DFT results

[r²SCAN-D4//ωB97X-D3(BJ)] post-reactive complex for RuCl2(CO)3 + BH3 → RuHCl(CO)3 + BH2Cl (ligand exchange, gas phase), singlet state (remark: not checked against measurements): 298 K enthalpy referenced to the isolated reactants = -165.6 kJ/mol
[ωB97M-V//ωB97X-D3(BJ)] intermediate of the gas-phase ligand exchange Ir(acac)(CO)2 + SiH3N(CH3)2 → Ir(N(CH3)2)(CO)2 + SiH3OC(CH3)(CHC(CH3)(O)), singlet, with both the old and the new bonds; acac: acetylacetonate (remark: not checked against measurements): 298 K enthalpy referenced to the isolated reactants = 4.5 kJ/mol